Simulation summary

When tetragonal Ti3Al [I4/mmm] is calculated with DFT-PBEsol, the mass per unit volume is 4.379 g/cc, the mean nearest-neighbour distance is 2.780 Å, the lattice parameter a is 3.931 Å, the unit cell dimension c is 8.371 Å and the average distance from the Ti site to its 12 nearest neighbors is 2.841 Å. In the lab, Ti3Al (P63/mmc) shows a density of 4.2 g/cm³.
When orthorhombic SrCaAsI [Pmm2] is calculated with PBEsol+D3(BJ), the directional harmonic mean hole mass ⟨1/m_h*⟩⁻¹ is 0.846 m_0.
When Ba2ZrTiO6 [P4mm] (-1% biaxial strain in the (110) plane) is calculated with DFT-PBEsol (remark: without LO-TO splitting), the top zone-centre optical mode is 765 cm-1.
When rhombohedral CsKCl2 [R-3m] (-0.5% (0001) biaxial strain) is calculated with MS2, the ΔE vs. the undeformed cell is 0.225 meV per atom and the mean biaxial stress (tension positive) is -0.102 GPa.